Computed values

Mn3Sn(PO4)4 in #6
functional: r²SCAN
distance of the first peak above the first inflection: 0.8 eV